DFT results

[DFT-r2SCAN] Pd2Au3Ag (C2/m), -0.5% biaxial strain in the (001) plane: longest Au–neighbour distance in the first coordination sphere = 2.894 Å, out-of-plane strain ε⊥ for the (001) orientation = 0.531 %
[SCAN] bcc elemental iron, +2.25% strain along [110], no Poisson relaxation (remark: doubtful: it includes the strain energy of another functional's geometry): E_strain = -6.493 meV/atom
[DFT-PBEsol] HgFeAl4S8 (F-43m, no. 216): magnetic moment per atom = 0.29 μB per atom
[PW91] MgZn3O4 (Cm), +4.5% biaxial strain in the (001) plane: volume per atom = 12.8 Å3/atom
[DFT-PBE] BaSnZr2O6 (Pmm2): enthalpy of formation = -2.87 eV/atom
[DFT-PBE] SnZn4O5 (R3m, no. 160): enthalpy of formation = -1.29 eV/atom
[PET-OMAD-S (machine-learned potential)] perovskite barium zirconium trisulfide: volume per atom = 23.7 Å3/atom
[PBE+rVV10L] NbWTa2Ge8 (Pmmm, no. 47): volume per atom = 16.2 Å3/atom
[BLYP] cubic PbTiO3 (Pm-3m): calculated smallest valence-to-conduction band gap at the same k-point = 1.768 eV
[DFT (LDA)] Hg4Sn2S5Te (P3m1), at 0.5 GPa: volume per atom = 21.6 Å3/atom
[revPBE+SOC] body-centered cubic gold: mean magnitude of the group velocity on the Fermi surface = 13.64 10⁵ m/s
[DFT-PBEsol] Au3Ag3Sn2 (Pm), +4.5% shear strain between [001] and [010]: mean NN distance = 2.847 Å, min. Sn–1NN distance = 2.880 Å, longest Sn–neighbour distance in the first coordination sphere = 3.140 Å
[DFT-r2SCAN] CsCl-type PdIn: C44 = 55.50 GPa, Voigt-Reuss-Hill Poisson ratio ν_VRH = 0.381, polycrystalline P-wave velocity = 4.105 km s⁻¹, polycrystalline transverse sound velocity = 1.799 km s⁻¹, Debye temperature derived from elastic moduli = 233.2 K
[PBE+D3(BJ)] zinc monosulfide (P63mc, no. 186), P = 12 GPa, initial structure: wurtzite: calculated band gap Eg = 2.82 eV [experiment: ZnS (2H, P63mc) at ambient pressure: band gap = 3.91 eV (2 K, gap at Gamma)]
[rev-vdW-DF2] Mo2Sn3S10 (C2/m, no. 12), +1.2% uniaxial deformation along [010]: calculated band gap Eg = 0.00 eV
[DFT-PBEsol] TaSbV2O10 (P4, no. 75), under biaxial strain of -0.8% in the (001) plane (remark: doubtful): orientationally averaged effective hole mass (harmonic average) = 2.062 m_0